When a (11-20) slab of wurtzite aluminum nitride (film thickness 9.4 Å) is calculated with PBEsol, the electron affinity is 2.93 eV. Experiment gives AlN (wurtzite, P63mc) an electron affinity of 1.9 eV (298 K).

We ran r2SCAN+rVV10 on Si3GeO8 (space group P3) and found that its hole mass (harmonic mean over directions) is 1.931 m_e.